Calculated properties

Crystal; Space group; Case; observed; Functional; Remark; Result
GaSe; C2/m; -; GaSe (phase not stated): electronic permittivity 7.443 (high frequency); DFT-r2SCAN; -; r2SCAN electronic dielectric constant 7.24
Si4(OH)5F11; P1; -; -; r2SCAN+rVV10; -; cell volume per atom 8.3 Å³/atom
Cs₂SrP₂O₇; C2/c, #15; -; -; DFT-r2SCAN; without LO-TO splitting; highest phonon wavenumber at q = 0 (without LO–TO splitting) 1120 cm⁻¹
GaSn2I5; I4/mcm; -; -; r2SCAN+rVV10; -; "density 5.49 g/cm³; signed distance to the hull of all other phases (positive above) 65 meV atom⁻¹; cohesive energy Ec 2.58 eV/atom"
ArZrCl₃; P6₃/mmc, #194; NSP calculation; -; r2SCAN+rVV10; -; cell volume per atom 27.8 Å³/atom
Li₃SrAlTe₄; Pnma, #62; -; -; DFT-r2SCAN; -; E_form -1.18 eV/atom
CsAlCl₄; I4₁/a, #88; -; -; r2SCAN+rVV10; -; E_form -2.12 eV/atom
CdMo₃S₄; P1, #1; -; -; DFT-r2SCAN; -; cell volume per atom 18.8 Å³/atom